First-principles data

According to r²SCAN-L, MgTiIrZn [F-43m] has a theoretical E_g of 0.00 eV.

According to r²SCANh, SrGa2P2 [#194] has a theoretical E_g of 0.77 eV.